Formula  Space group  System  Functional  Remark  Result
gas-phase reaction Y(OEt)3 → YH(OEt)2 + MeCHO  -  -  CCSD(T)//PBE0-D3(BJ)  not checked against measurements; the saddle lies below the separated products  activation enthalpy at 298 K (one step) 145.2 kJ/mol
bcc Mo(110)/Si/bcc Mo(110) junction with 12.5 Si atoms per nm²  -  stacking from bottom to top, close-packed rows parallel  PBEsol + Landauer transport  the same calculation in r2SCAN missed its lab check on sharp joins of pure metals; an idealized interface; a lower structure may exist  specific resistance 1.40 fΩ m²; mean electron reflection probability 62.6 %; Landauer conductance per area 0.4461 ×10¹⁵ S/m²
Si (elemental silicon)  -  Sn–F defect pair (Sn_Si–F_i), charge 0, spin 1/2, about Cs symmetry, nucleus: F with 1 Si at 1.66 Å and 1 Sn at 2.20 Å, part of the defect, 2.2 Å from the atom with the most spin  HSE06 hybrid DFT  this charge is never the stable one; probably depends on the cell's size; in a test radical the isotropic part was over 25% off the all-electron value  isotropic ¹⁹F hyperfine coupling a 230 MHz; axial ¹⁹F hyperfine coupling b (A∥ = a + 2b) 6.40 MHz
fluorinated (110)-oriented rutile SnO2 with surface F densities of 4.7 nm⁻² (terminal) and 4.7 nm⁻² (bridging)  -  -  PBEsol ΔSCF on r2SCAN+rVV10 geometries  its lab check passed, but had no case like this  core-level O 1s binding energy (interior line, about 7 Å deep, from the vacuum level, calibrated to one measured line) 538.52 eV
gaseous NbO(OEt)3  -  -  PBE0-D3(BJ)  -  dipole moment 0.53 D; HOMO energy -7.96 eV; theoretical HOMO-LUMO gap 7.59 eV; zero-point energy 561.7 kJ/mol; standard entropy at 298 K 548 J/(mol K); harmonic wavenumber of the strongest infrared band 1149 cm-1
non-crystalline HfO2 with 6.7 surface OH groups per square nanometer  -  reaction C5HF6O2* + H* → Hhfac at a full inhibitor layer of hexafluoroacetylacetone (enol) (bound by Hhfac + OH* → C5HO2F6* + H2O; 2.5 per nm²), A = 1.19 nm² per cell  ωB97M-V//r2SCAN+rVV10  r2SCAN+rVV10 missed its lab check on layers' densities and losses; one patch of a glass that a learned potential made  activation barrier 1.78 eV; reaction energy (to the adsorbed products) 1.79 eV; reaction energy (to the separated products) 2.55 eV; desorption energy of the gaseous product 0.76 eV
AlMe3 adsorbed on amorphous SiO2 with 4.1 F per nm²  -  coverage 0.69 per nm², intact  r2SCAN+rVV10  not checked against measurements; one small patch, and a learned potential made the glass; the surface is metastable, as it has a lower form; at best metastable, as a reacted form is lower in r2SCAN+rVV10  adsorption energy (against half a free Al2Me6 molecule) -0.03 eV
Al3Sc (scandium trialuminide)  Pm-3m  unsupported 0.43-nm-thick nanosheet with (110) faces, made, 3-atomic-layer slab, Al termination on both surfaces, 300 K, current ∥ [1-10]  PBEsol on rescaled r2SCAN geometries  not checked against measurements; functionals differ widely on its moments  ballistic conductance per width (Fermi level shifted by -0.2 eV) 3.82 G₀/nm; ballistic conductance per width (Fermi level shifted by -0.1 eV) 3.75 G₀/nm; ballistic conductance per width (Fermi level shifted by +0.1 eV) 2.83 G₀/nm; ballistic conductance per width (Fermi level shifted by +0.2 eV) 2.63 G₀/nm